Calculated properties

With PBEsol+D3, we obtain for Ge substituting for P (Ge_P) in NaCsPH (space group P3m1, trigonal) (25% Ge doping) a net spin moment of the cell of 1 μB and a largest spin moment on one atom of 0.143 μB. Calculations on Re substituting for Mg (Re_Mg) (4-fold site) in Mg3BN3 (space group P4/mmm, tetragonal) (1-in-24 replacement) with PBEsol (remark: doubtful: the moment doesn't fit the electron count, so bands are partly filled on this k-mesh) yield a net spin moment of the cell of 1.325 μB and a largest spin moment on one atom of 0.608 μB. Calculations on Zr substituting for Nb (Zr_Nb) in Mn2NbHf (space group P4/mmm, tetragonal) (1-in-8 replacement) with PBEsol (remark: doubtful) yield a net spin moment of the cell of 3.675 μB. With r2SCAN, we obtain for Zn substituting for Ag (Zn_Ag) (site 2 of 4) in VAgO3 (space group P1, triclinic) (1-in-8 replacement) a net spin moment of the cell of 1 μB and a largest spin moment on one atom of 0.663 μB. Calculations on a neutral N vacancy (site 3 of 5) in Ga4Al2N5P (space group Cm) (36-atom cell) with LDA (remark: doubtful) yield a net spin moment of the cell of 0.371 μB and a largest spin moment on one atom of 0.064 μB. With WC, we obtain for Pd substituting for Ta (Pd_Ta) in Ta2O5 (space group Cmmm, orthorhombic) (1-in-8 replacement) a net spin moment of the cell of 0.966 μB and a largest spin moment on one atom of 0.240 μB. With PBEsol, we obtain for Si substituting for P (Si_P) in SnMgP2O8 (space group C2/m, monoclinic) (1-in-6 replacement) a net spin moment of the cell of 1 μB and a largest spin moment on one atom of 0.436 μB. With LAK, we obtain for Re substituting for Cd in chalcopyrite CdSnP2 (space group I-42d) (1 in 10) (remark: doubtful: the moment doesn't fit the electron count, so bands are partly filled on this k-mesh) a net spin moment of the cell of 0.500 μB and a largest spin moment on one atom of 0.219 μB. With LDA, we obtain for In substituting for Te in KTeOF3 (space group P21) (25% In) a net spin moment of the cell of 1 μB and a largest spin moment on one atom of 0.726 μB. With r2SCAN, we obtain for O substituting for N (O_N) in Sr4N2HBr (space group R-3m, rhombohedral) (1-in-8 replacement) (remark: doubtful: the moment doesn't fit the electron count, so bands are partly filled on this k-mesh) a net spin moment of the cell of 0.586 μB and a largest spin moment on one atom of 0.022 μB. Calculations on a neutral Bi-on-Te antisite defect (Bi_Te) (next to 2 Bi and 1 Sb) in a sheet of Bi2Sb2S3Te3 (20-site supercell) with LDA (remark: doubtful) yield a net spin moment of the cell of 0.006 μB and a largest spin moment on one atom of 0.001 μB. With HSE06, we obtain for a neutral Rb vacancy (next to 4 S and 2 Se) in Rb3TaS2Se2 (space group Fmm2) (32-atom cell) a net spin moment of the cell of 1 μB and a largest spin moment on one atom of 0.149 μB. With r2SCAN, we obtain for a neutral La vacancy defect (Vac_La) in AlFeLa2O6 (space group I4/m, tetragonal) (40-site supercell) (remark: not the ground state) a net spin moment of the cell of 17 μB and a largest spin moment on one atom of 3.516 μB. Calculations on Ta substituting for vanadium (Ta_V) in VNiO4 (space group Imma, orthorhombic) (1-in-6 replacement) with EV93 yield a net spin moment of the cell of 5.991 μB and a largest spin moment on one atom of 0.781 μB. With PBEsol, we obtain for a neutral Ti vacancy defect (Vac_Ti) (site 2 of 2) in SnTi4Te8 (space group R-3m, rhombohedral) (26-site supercell) (remark: doubtful) a net spin moment of the cell of 0.000 μB and a largest spin moment on one atom of 0.000 μB. With r2SCAN, we obtain for Cl substituting for O in Sr3ScCrO6 (space group R-3c) (1 in 24) (remark: not the ground state) a net spin moment of the cell of 11 μB and a largest spin moment on one atom of 2.480 μB. With PBEsol, we obtain for Ti substituting for Sc (Ti_Sc) (site 1 of 2) in Sc2Se3 (space group C2/c, monoclinic) (1-in-12 replacement) (remark: doubtful) a net spin moment of the cell of 0.111 μB and a largest spin moment on one atom of 0.065 μB. With PBEsol, we obtain for a neutral vanadium-on-Ni antisite defect in VNiNa2F7 (space group Imma, orthorhombic) (44-site supercell) (remark: not the ground state; doubtful: the moment doesn't fit the electron count, so bands are partly filled on this k-mesh) a net spin moment of the cell of 16.81 μB and a largest spin moment on one atom of 1.799 μB. Calculations on Ti substituting for vanadium (Ti_V) in V2CaO6 (space group C2/m, monoclinic) (1-in-6 replacement) with PBEsol+SOC yield a net spin moment of the cell of 0.999 μB, a largest spin moment on one atom of 0.363 μB and a largest orbital moment on one atom, in size of 0.002 μB. Calculations on a neutral O vacancy in Ra2MgMoO6 (space group Fm-3m) (30-atom cell) with r2SCAN yield a net spin moment of the cell of 1.997 μB and a largest spin moment on one atom of 0.829 μB. Calculations on Bi substituting for Mg (Bi_Mg) (site 3 of 3) in Cd3Mg3S5Se (space group Pm, monoclinic) (1-in-6 replacement) with r2SCAN+rVV10 yield a net spin moment of the cell of 1 μB and a largest spin moment on one atom of 0.277 μB. Calculations on a neutral Li vacancy defect (Vac_Li) in Li2NaKS2 (space group P4mm, tetragonal) (24-site supercell) with TASK yield a net spin moment of the cell of 1.002 μB and a largest spin moment on one atom of 0.182 μB. With r2SCAN+D3(BJ), we obtain for Ca substituting for Sc in LiSc2RuO6 (space group P21/c) (1 in 8) (remark: not the ground state) a net spin moment of the cell of 11 μB and a largest spin moment on one atom of 1.644 μB. Calculations on a neutral As-on-S antisite defect (As_S) (site 4 of 4) in seligmannite (PbCuAsS3) (24-site supercell) with r2SCAN yield a net spin moment of the cell of 0.927 μB and a largest spin moment on one atom of 0.209 μB. Calculations on a neutral F vacancy defect (Vac_F) (site 3 of 3) in CuCs3F6 (space group P-1, triclinic) (30-site supercell) with LDA yield a net spin moment of the cell of 5 μB and a largest spin moment on one atom of 1.027 μB. Calculations on a neutral Ga vacancy defect (Vac_Ga) in AlGa6InN8 (space group F-43m, cubic) (32-site supercell) with MGGAC yield a net spin moment of the cell of 2.996 μB and a largest spin moment on one atom of 0.514 μB. With LDA, we obtain for Nb substituting for In (Nb_In) in wurtzite InAs (1-in-18 replacement) (remark: doubtful: the moment doesn't fit the electron count, so bands are partly filled on this k-mesh) a net spin moment of the cell of 1.613 μB and a largest spin moment on one atom of 0.894 μB. Calculations on In substituting for Ge (In_Ge) (next to 1 Ge and 3 P) in Ge3AsP2 (space group C2/m, monoclinic) (1-in-18 replacement) with HISS (remark: doubtful) yield a net spin moment of the cell of 1 μB. Calculations on Nb substituting for Si (Nb_Si) (site 2 of 5) in 15R-SiC (1-in-20 replacement) with PBEsol (remark: doubtful: the moment doesn't fit the electron count, so bands are partly filled on this k-mesh) yield a net spin moment of the cell of 0.837 μB and a largest spin moment on one atom of 0.322 μB. Calculations on S substituting for F (S_F) in FeKFCl2 (space group P4/mmm, tetragonal) (1-in-6 replacement) with r2SCAN (remark: doubtful) yield a net spin moment of the cell of 0.001 μB and a largest spin moment on one atom of 3.511 μB. With SCAN+rVV10, we obtain for Ni substituting for Zn (Ni_Zn) in ZnSiO3 ilmenite (1-in-8 replacement) a net spin moment of the cell of 2 μB and a largest spin moment on one atom of 1.696 μB. Calculations on a neutral In vacancy defect (Vac_In) in Al2GaIn3N6 (space group R3, rhombohedral) (24-site supercell) with r2SCAN+D3(BJ) yield a net spin moment of the cell of 3 μB and a largest spin moment on one atom of 0.621 μB.